Li2ZnPbO4 (space group I-42m), on the lattice of Li2CdPbO4 | HSE06 | calculated bandgap: 1.86 eV
BaMg2AuZn (space group I4mm) | PET-MAD-S 1.6 (machine-learned potential) | volume: 25.6 Å^3/atom